HSE06 run on wurtzite GaN (space group P63mc), Fe on Ga's site next to interstitial N, net spin 4 μB at charge +2 and 3 μB at charge +1 (remark: may be a broken-symmetry spin state; other motions may carry the capture; such barriers missed their lab check, and real ones can be far lower) finished: Marcus capture barrier (electron capture at charge +2) = 0.93 eV
HISS run on alpha-quartz SiO₂ (space group No. 154), V_O-C_Si associate, μ_tot(q = -2) = 0 μB, μ_tot(q = -3) = 1 μB, q = -2 in a metastable atomic configuration (remark: it has rearranged away from the named sites; an unsure charge correction; other motions may carry the capture; one vibration describes it poorly; from an extrapolated curve; such barriers missed their lab check, and real ones can be far lower) finished: Marcus capture barrier (hole capture at charge -3) = 1.48 eV
r2SCAN run on rutile TiO2 (space group P42/mnm), Os on Ti's site, net spin 2 μB at charge 0 and 1 μB at charge -1 (remark: depends on the cell's size; the host also self-traps holes; from an extrapolated curve; such barriers missed their lab check, and real ones can be far lower) finished: Marcus capture barrier (hole capture at charge -1) = 1.30 eV